First-principles data

We ran optB86b-vdW on r2SCAN geometries on tungsten diffusion by exchange with a vacancy in titanium silicon carbide (Ti₃SiC₂) in P6₃/mmc (on Si's site, paired with a vacancy of Si) (remark: the same calculation in r2SCAN missed its lab check) and found that its activation energy of diffusion at a fixed vacancy concentration is 0.98 eV.
When Ni migration by the vacancy mechanism in TaN in P-6m2 (on Ta's site, paired with a vacancy of Ta) is calculated with r2SCAN (remark: this method missed its lab check; a lower path may be missing), the activation energy of diffusion at a fixed vacancy concentration is 2.33 eV.
We ran RPBE on r2SCAN geometries on aluminum diffusion by exchange with a vacancy in molybdenum phosphide (MoP) in P6̄m2 (on Mo's site, paired with a vacancy of Mo) (remark: the same calculation in r2SCAN missed its lab check; a structure wasn't relaxed in its final electronic state; a saddle isn't fully relaxed) and found that its activation energy of diffusion at a fixed vacancy concentration is 3.48 eV.
We ran PBEsol on r2SCAN geometries on gold diffusion by exchange with a vacancy in nickel monosilicide (NiSi) in Pnma (on Si's site, paired with a vacancy of Si, axes b < a < c) (remark: the same calculation in r2SCAN missed its lab check) and found that its activation energy of diffusion at a fixed vacancy concentration is 1.37 eV.